Calculated properties

* orthorhombic Ga2AlBP4 (No. 38), uniaxial strain ∥ [010]: -1.5%: DFT (r2SCAN) computed bandgap energy 1.22 eV
* monoclinic MgCdHg2Te4 (No. 8): M06-HF computed bandgap energy 5.44 eV
* rhombohedral Ag3NbSeTe3 (No. 160), using the K3NbSeTe3 cell parameters: hybrid DFT (HSE06) computed bandgap energy 1.64 eV
* tetragonal Y2PdN2 (No. 139): HISS+SOC (remark: doubtful) computed bandgap energy 0.61 eV
* rhombohedral AlB4N5 (No. 160), 5 GPa: r²SCAN-L computed bandgap energy 3.22 eV
* hexagonal HfZrTiN3 (No. 187): rev-vdW-DF2 computed bandgap energy 0.00 eV
* rhombohedral TlSbF6 (No. 166), [1-100]–[11-20] shear strain: +3%: DD-RSH-CAM computed bandgap energy 7.89 eV
* monoclinic Cu2Sc2S3Te (No. 5): hybrid DFT (HSE06) computed bandgap energy 1.30 eV
* monoclinic SnGe5S2Te4 (No. 8), uniaxial strain ∥ [100]: -1%: DFT-PBEsol computed bandgap energy 0.25 eV
* rhombohedral SnGeO3 (No. 160): hybrid DFT (HSE06) computed bandgap energy 0.00 eV
* trigonal MgHg2STe2 (No. 156): r²SCAN+SOC (remark: doubtful: the gap is so narrow that the bands may be crossed or inverted) computed bandgap energy 0.02 eV
* CrB-type CaSi (Cmcm), -3% uniaxial strain along [100]: hybrid DFT (HSE06) computed bandgap energy 0.00 eV
* tetragonal ordered Ba0.5Sr0.5Cl2 (No. 129), (2,2) superlattice: PBEsol+SOC computed bandgap energy 5.14 eV
* tetragonal RuCoNiAl3 (No. 99), biaxially strained by +2% in the (110) plane, cell otherwise fixed: HSE03 computed bandgap energy 0.00 eV
* rhombohedral La2Co3Ge (No. 166): vdW-DF-cx computed bandgap energy 0.00 eV
* monoclinic PdNb2S4Se2 (No. 12): rVV10 computed bandgap energy 0.00 eV